Crystal & Space group & Case & Theory & ΔH_sol(Al on B site) [eV] & E_sol(Al_B) at the solubility limit [eV] & Al_B defect relaxation volume ΔV_rel [Å^3] \\
\hline
MnB4 & Pnnm & dilute Al solute & r2SCAN & 2.86 & 2.95 & 9.7 \\